monoclinic HfO2 (P21/c), Nb on Hf's site next to Si on Hf's site, net spin 1 μB at charge -2 and 2 μB at charge -3 by DD-r2SCAN (remark: may be a broken-symmetry spin state; the pair isn't bound at some charges) → (-2/-3) thermodynamic transition level above the valence band edge 5.93 eV, (-2/-3) thermodynamic transition level below the conduction band edge 0.65 eV
ordered In$_{0.125}$Al$_{0.875}$N (Cm), substitutional Au impurity at the In site, ordered phase of the alloy by G₀W₀@r2SCAN + r2SCAN relaxation energies (remark: spin-orbit coupling matters here, and is left out; less sure for a partly filled d or f shell; the host's gap may be too narrow; not converged with the cell's size; not checked against measurements) → (-1/-2) thermodynamic transition level above the valence band edge 2.95 eV
m-ZrO$_{2}$, complex of a substitutional N impurity at the O site and a substitutional Y impurity at the Zr site, minimum-energy configuration at every charge state by hybrid DFT (HSE06) (remark: its two charges lie on unlike sites or axes; not checked against measurements) → (+4/+3) thermodynamic transition level above the valence band edge 0.93 eV, shift per unit pressure of the (+4/+3) defect level measured from the valence band edge, E$_{T}$ − E$_{V}$ -34 meV/GPa, rate of change with pressure of E$_{C}$ − E$_{T}$ for the (+4/+3) level 31 meV/GPa
2H-AlN, substitutional Ir impurity at the Al site, spin-polarized, total moment 1 μB at charge state -3 and 0 μB at charge state -4 by DFT (r2SCAN) (remark: an unsure charge correction; one charge would lose its carrier to a band; this method missed its lab check) → (-3/-4) thermodynamic transition level above the valence band edge 4.96 eV, (-3/-4) thermodynamic transition level below the conduction band edge -0.05 eV
AlSb (F$\bar{4}$3m), Li at an interstitial site by DD-RSH-CAM + a hydrogenic model with r2SCAN's band mass (remark: a lower state may be missing; spin-orbit coupling matters here, and is left out; this method missed its lab check) → (+1/0) thermodynamic transition level above the valence band edge 1.76 eV, donor ionization energy (+1/0) 0.03 eV
ceria (CeO$_{2}$), substitutional Au impurity at the Ce site by G₀W₀@r2SCAN + r2SCAN relaxation energies (remark: spin-orbit coupling matters here, and is left out; less sure for a partly filled d or f shell; r2SCAN misplaces the host's 4f levels; a lower state may be missing; the host's gap may be too narrow; not converged with the cell's size; not checked against measurements) → (-2/-3) thermodynamic transition level above the valence band edge 3.08 eV
neighbouring pair of O_Te substitutions in the same Te sublayer of a free-standing 2H-MoTe$_{2}$ monolayer by r2SCAN+rVV10 (remark: such values missed their lab check) → (-1/-2) thermodynamic transition level above the valence band edge 1.80 eV, (-1/-2) thermodynamic transition level below the conduction band edge -0.63 eV, absolute (-1/-2) transition level (vacuum level = 0) -3.28 eV
Ge4Se3S (P-1), interstitial Pt, an ordered alloy by DD-RSH-CAM (remark: a lower state may be missing; spin-orbit coupling matters here, and is left out; less sure for a partly filled d or f shell; a charge may not be stable; this method missed its lab check) → (+2/0) thermodynamic transition level above the valence band edge 0.26 eV, (+2/0) thermodynamic transition level below the conduction band edge 1.15 eV